{"compound": "(101)-oriented α-cristobalite SiO2 with a single-silanol surface concentration of 4.9 × 10¹⁴ cm⁻²", "system": "Cl atom (in CH3AlCl; bonded to Al; accepting an H bond from O) of the adsorbed product of the step O-H* + AlMe2Cl → O-AlMeCl* + CH4, surface concentration Γ = 0.61 nm⁻²", "method": "r2SCAN ΔSCF on r2SCAN+rVV10 geometries", "remark": "not checked against measurements; the product may have lower forms", "core-level Cl 2p3/2 binding-energy shift (relative to Cl bonded to Al in gaseous AlMe2Cl) [eV]": -0.49, "initial-state part of the Cl 2p3/2 shift (relative to Cl bonded to Al in gaseous AlMe2Cl) [eV]": 0.16, "final-state (screening) part of the Cl 2p3/2 shift (relative to Cl bonded to Al in gaseous AlMe2Cl) [eV]": -0.65}